We ran HSE06@PBE on Ga5AlP6 in P3m1 (+1% biaxial strain in the (0001) plane, other dimensions held) and found that its calculated band gap is 2.0 eV.
We ran PET-MAD-S 1.6 (machine-learned potential) on AuCu₃Sn₄ in C2/m and found that its volume is 20 Å³ per atom.
When LaYTa2O8 in C2 is calculated with PBEsol, the mean electron effective mass is 1.33 electron masses.
When Mn₂OS in P-6m2 (at 10 GPa) is calculated with r²SCAN, the net magnetic moment is 1.5 μB per atom.
We ran r²SCAN on rutile-type calcium chloride (at 3 GPa) and found that its hole mass (harmonic mean over directions) is 1.943 m_e.
We ran PET-MAD-S 1.6 (machine-learned potential) on Ta₄CN in P312 (+0.8% biaxial strain in the (11-20) plane) and found that its energy relative to the unstrained cell is 2.130 meV/atom and its mean in-plane stress, positive in tension is 3.238 GPa.
We ran PBEsol on Ti3AlC2 in P63/mmc (-2% biaxial strain in the (0001) plane) (remark: doubtful: the average over energy may be far from the value at the Fermi level itself, and can even change the other way) and found that its density of states within about 0.4 eV of the Fermi level is 0.337 states/eV per atom.
When AgSbO2 in P4mm is calculated with PBE+D3(BJ), the formation energy is -0.6 eV per atom.
When Ag₂AuNbO₄ in P-6m2 is calculated with PBE, the density is 7.846 g/cm³, the mean distance to the nearest neighbour is 2.099 Å, the lattice constant a is 3.608 Å, the lattice constant c is 10.70 Å and the mean distance from the Ag site to its 3 nearest neighbours is 2.430 Å.
When L12 Pt₃Al (on the lattice of Pt3In) is calculated with PBEsol, the mean distance to the nearest neighbour is 2.823 Å and the mean distance from the Al site to its 12 nearest neighbours is 2.823 Å.
We ran LDA on SrPbF₄ in P4/mmm and found that its calculated smallest direct gap is 4.728 eV.
We ran PBE on In₂NSb in P-4m2 (remark: doubtful) and found that its density of states within about 0.2 eV of the Fermi level is 0.425 states/eV per atom and its mean Fermi velocity is 5.403 10⁵ m/s.
When Pb₅C₄Ge in R3m is calculated with PBEsol, the density of states within about 0.2 eV of the Fermi level is 0.193 states/eV per atom.
We ran PBEsol on TiMoN2 in P-6m2 (-3% biaxial strain in the (10-10) plane) and found that its lattice constant c is 5.363 Å, its density is 7.712 g/cm³, its mean distance to the nearest neighbour is 2.099 Å, its shortest distance from Ti to its first shell of neighbours is 2.111 Å, its longest distance from Ti to its first shell of neighbours is 2.132 Å and its strain normal to the (10-10) plane is 1.865 %.
We ran PBE on SrCaHfTiO₆ in F-43m and found that its volume is 13 Å³ per atom.
When Co₃Ni₃Sb₂ in P4mm is calculated with PBEsol, the volume is 12 Å³ per atom.
We ran LDA on SnGeC₁₄ in P-4m2 (+0.5% biaxial strain in the (001) plane) and found that its energy relative to the unstrained cell is 0.844 meV/atom and its mean in-plane stress, positive in tension is 3.680 GPa.
When Zn₄Si₃GeN₈ in P1 is calculated with SevenNet-0+D3(BJ) (machine-learned potential), the shear modulus (Hill average) is 98.98 GPa, the Young's modulus (Hill average) is 254.3 GPa, the Poisson's ratio (Hill average) is 0.285, the longitudinal speed of sound in a polycrystal is 7.962 km/s, the transverse speed of sound in a polycrystal is 4.368 km/s and the elastic Debye temperature is 659.8 K.
We ran PBE+D3(BJ) on GaNbTe₄ in P2/m and found that its density is 6.941 g/cm³, its mean distance to the nearest neighbour is 2.783 Å, its lattice constant a is 6.231 Å, its lattice constant b is 3.602 Å, its lattice constant c is 7.187 Å and its β of the conventional cell is 93.41 °.
When Zr₂SSe₃ in P3m1 is calculated with rev-vdW-DF2 (remark: doubtful: the gap is so narrow that the bands may be inverted), the hole mass (harmonic mean over directions) is 0.249 m_e.
We ran PBE on zirconium diselenide in Fm-3m (remark: doubtful) and found that its density of states within about 0.2 eV of the Fermi level is 0.460 states/eV per atom.
When FePtNi₂ in R-3m (+0.5% uniaxial strain along [0001]) is calculated with PBEsol, the volume is 12 Å³ per atom.
When ScTaO4 in P21 (+4.5% biaxial strain in the (100) plane, other dimensions held) is calculated with LDA (remark: doubtful), the mean electron effective mass is 2.37 electron masses.
When Ca₃CSe in Pm-3m is calculated with PET-OMat-S (machine-learned potential), the formation energy is -0.6 eV per atom.